{"formula": "Sn3SiO8", "sg": "Immm", "case": "+2.25% biaxial strain in the (001) plane", "xc": "PBEsol", "calculated direct band gap [eV]": 0.986}
{"formula": "ordered Ga0.6Al0.4P", "sg": "R3m", "case": "on the lattice of Ga3Al2As5", "xc": "PBE0", "calculated direct band gap [eV]": 2.403}